First-principles data

We ran TASK on V_Ge near the SiO<sub>2</sub>/Ge(001) interface (4.9 Å into the Ge from interface 1, at a site bonded to 4 Ge) (remark: one site in one model; not converged with the cell's size; the same calculation in HSE06 missed its lab check) and found that its ε(-1/-2) − E<sub>VBM</sub>, Ge is 0.30 eV and its ε(-2/-3) − E<sub>VBM</sub>, Ge is 0.68 eV.